Calculated properties

single F-for-O substitution in amorphous-phase InGaZnO4, O site with initial bond lengths O–Zn = 1.92, 1.95, 2.22 Å and O–In = 2.09 Å by DD-PBE0 (remark: a learned potential made the glass; not checked against measurements; one site in one model) → reaction energy for filling the oxygen vacancy with ½F2 (charge state 0 → +1, Fermi level at the CBM, negative if favorable) -4.09 eV, reaction energy for filling the oxygen vacancy with ½F2 (charge state +2 → +1, Fermi level at the CBM, negative if favorable) -5.31 eV